formula; symmetry; system; functional; remark; result
HfZrO4; Pc; Mg on Hf's site next to Sr on Hf's site, polar orthorhombic phase, Hf and Zr in alternate (001) planes, charge -1, spin 1/2, about C1 symmetry, nucleus: Hf with 7 O at 2.05 to 2.27 Å, 4.56 Å from the atom with the most spin; HSE06 hybrid DFT; this charge is never the stable one; net spin on the atom (in its Voronoi cell) 0.000 electrons
diamond cubic silicon; -; pair made of a Bi substitutional and a monovacancy (Bi_Si–V_Si), charge 0, spin 1/2, about Cs symmetry, nucleus: Si with 4 Si at 2.36 Å, 6.66 Å from the atom with the most spin; PBEsol on HSE06 geometries; "the ground state is unsure; may be spin-contaminated"; net spin on the atom (in its Voronoi cell) -0.011 electrons
polar orthorhombic hafnium oxide; Pca21; pair made of a F substitutional on O and a Ti substitutional on Hf (F_O–Ti_Hf), charge -1, spin 1, on the O site with 3 Hf at a mean 2.10 Å, about C1 symmetry, nucleus: Hf with 7 O at 2.06 to 2.22 Å, 3.37 Å from the atom with the most spin; r2SCAN on HSE06 geometries; the electron may be partly the host's own; net spin on the atom (in its Voronoi cell) 0.014 electrons
4H-silicon carbide; -; pair made of a Ti substitutional on Si and N at an interstitial site (Ti_Si–N_i), 4H polytype, charge +2, spin 1/2, on the quasi-cubic site of Si, about Cs symmetry, nucleus: Si with 4 C at 1.84 to 1.90 Å, 2.69 Å from the atom with the most spin, mean of 2 alike; r2SCAN on HSE06 geometries; -; net spin on the atom (in its Voronoi cell) 0.060 electrons
zincblende gallium phosphide; -; pair made of a P vacancy and H at an interstitial site (V_P–H_i), charge -1, spin 1/2, about Cs symmetry, nucleus: Ga with 1 H at 2.29 Å and 3 P at 2.39 to 2.40 Å, with the most spin; PBEsol on HSE06 geometries; -; net spin on the atom (in its Voronoi cell) 0.297 electrons
monoclinic zirconia; P21/c; pair made of a C substitutional on O and a Cl substitutional on O (C_O–Cl_O), charge -2, spin 1/2, on the O site with 4 Zr at a mean 2.21 Å and the O site with 3 Zr at a mean 2.09 Å, about C1 symmetry, nucleus: Zr with 6 O at 2.11 to 2.28 Å and 1 Cl at 2.41 Å, with the most spin; HSE06 hybrid DFT; -; "net spin on the atom (in its Voronoi cell) 0.388 electrons; net s spin on the atom (in its PAW sphere) 0.031 electrons; net d spin on the atom (in its PAW sphere) 0.286 electrons; net f spin on the atom (in its PAW sphere) 0.001 electrons"